Computed values

formula	symmetry	method	ΔHf [eV per atom]
V2Co9Ni	No. 123	r²SCAN	0.0
CrZn2	No. 12	r²SCAN	0.0
SrPd2O4	No. 88	r²SCAN	-1.3
YZrNi2	No. 38	r²SCAN	-0.4